HISS run on ZrS2, vanadium replacing zirconium in a sheet, with 6.25% vanadium (remark: doubtful) finished: E_vac − E_CBM = 5.6 eV
PBEsol run on ScTiSnN [P-3m1, no. 164], neutral vacancy on the scandium sublattice, supercell size: 32 atoms, reference: pure elements finished: energy of formation = 3.6 eV
LDA run on Bi2OSF2 [Pmc21, no. 26] finished: hole conductivity effective mass (directional harmonic mean) = 1.178 mₑ
PBEsol run on TaRh3, film with its surfaces parallel to the (111) planes, thickness of about 11 Å, with substitution of the outermost Rh by Zn finished: WF = 4.7 eV
r²SCAN run on In3Al2P4As(100) surface [C2, no. 5], film thickness 9.1 Å finished: VBM depth below vacuum = 4.7 eV
HSE06 run on Ag8Al3 [C2/m, no. 12], neutral aluminum antisite on the silver site (site 3 of 4), 33 atoms per supercell finished: DOS within ~0.4 eV of EF = 0.224 states/eV per atom
PBEsol run on Zr2MoRh [P4/mmm, no. 123], lead replacing molybdenum, 1/8 substitution finished: substitution energy = 0.1 eV
HSE06 run on In2S2Se [I41md, no. 109], polonium replacing sulfur, 1/16 substitution finished: substitution energy = 0.7 eV
SOGGA run on RuCu [P-6m2, no. 187] (remark: doubtful: it includes the strain energy of another functional's geometry) finished: formation energy from the elements = 0.4 eV per atom
r²SCAN run on La2MnIr3 [R-3m, no. 166], platinum replacing iridium, 1/12 substitution finished: cell length a = 5.651 Å, unit cell dimension c = 12.48 Å, mean dopant–neighbour distance over the 12 closest atoms = 2.986 Å, change in cell volume per atom = 0.355 %
r²SCAN run on Ga4Al2P3As3 [P-4m2, no. 115], selenium replacing phosphorus (next to 4 Ga), with 16.7% selenium finished: cell length a = 3.970 Å, unit cell dimension c = 16.69 Å, mean dopant–neighbour distance over the 4 closest atoms = 2.538 Å, change in cell volume per atom = 1.742 %
PBEsol run on Zr3Ta2WC6 [P1] finished: cell length a = 3.202 Å, b-axis lattice constant = 6.410 Å, unit cell dimension c = 7.147 Å
mBEEF run on Mg2Er [P63/mmc] finished: net magnetization = 0.9 μB per atom
r²SCAN run on LiRaAgAs2 [I-4m2, no. 119], lead replacing arsenic, 1/10 substitution finished: DOS within ~0.4 eV of EF = 0.184 states/eV per atom
HSE06 run on Sn2HfF8, lead replacing tin in a sheet, 1/8 substitution (remark: doubtful) finished: VBM depth below vacuum = 7.1 eV
vdW-DF3-opt1 run on MgRh2In(110) surface [Fm-3m, no. 225], film thickness 6.6 Å finished: WF = 4.7 eV
HSE06 run on Ga7AlAsSb7 [R3m, no. 160] finished: calculated energy gap between occupied and unoccupied states = 0.065 eV
PBEsol run on WCrB [Immm], (100) surface, 9.1 Å film finished: DOS within ~0.2 eV of EF = 0.679 states/eV per atom
PBEsol run on CoNi2AuN [P2/m], C substituting for N, 1 in 6 finished: substitution energy = 0.8 eV
r²SCAN run on SiGe [Cm, no. 8] finished: minimum pair distance r_min (H atoms omitted) = 2.351 Å
rMS-RPBEl run on WP4 [C2/c], (001) surface, 8.1 Å film finished: DOS within ~0.2 eV of EF = 0.413 states/eV per atom
LDA run on TiMo3(010) surface [Immm, no. 71], film thickness 4.4 Å (remark: doubtful: it includes the strain energy of another functional's geometry) finished: E_surf = 3.1 J/m2
PBEsol run on Y2PdAs2 [P63mc], Ni substituting for Pd, 1 in 8 finished: substitution energy = 0.3 eV
r²SCAN run on Sc5CuZn4 [P4/mmm, no. 123] finished: cell length a = 3.307 Å, unit cell dimension c = 16.62 Å, density ρ = 5.025 g cm⁻³, mean nearest-neighbour (NN) spacing = 2.858 Å, shortest interatomic contact = 2.821 Å
r²SCAN run on CaAg2Ga2 [P4/nmm, no. 129] finished: DOS within ~0.4 eV of EF = 0.416 states/eV per atom
HSE06 run on Zr2Co3Al [P63/mmc] finished: DOS within ~0.4 eV of EF = 0.572 states/eV per atom
r²SCAN+SOC run on Ti4Rh5Cu [P4/mmm, no. 123], neutral vacancy on the copper sublattice, supercell size: 40 atoms, reference: pure elements (remark: doubtful: it includes the strain energy of another functional's geometry) finished: energy of formation = 1.0 eV
N12 run on Ba3Sr2Nb4O15 [P3m1] (remark: doubtful: it includes the strain energy of another functional's geometry) finished: formation energy from the elements = -2.9 eV per atom
PBEsol run on NiAgCu2 [R-3m, no. 166] finished: DOS within ~0.2 eV of EF = 0.554 states/eV per atom, mean Fermi speed = 5.276 10⁵ m/s, Voigt–Reuss–Hill shear modulus = 56.96 GPa, Young's modulus E in the Hill approximation = 153.0 GPa, elastic stiffness coefficient c11 = 263.3 GPa, elastic stiffness coefficient c12 = 124.3 GPa
r²SCAN run on MnRuCoSn [F-43m], (110) surface, 4.3 Å film (remark: doubtful) finished: WF = 4.4 eV
mBEEF run on InGaAl3Sb5 [Imm2], (010) surface, 6.6 Å film finished: calculated min. direct gap = 0.575 eV
PET-OMAD-S (machine-learned potential) run on Ca5Mg3C16 [Fmmm, no. 69] finished: largest normal-mode wavenumber at the simulation cell's Brillouin-zone center = 1970 1/cm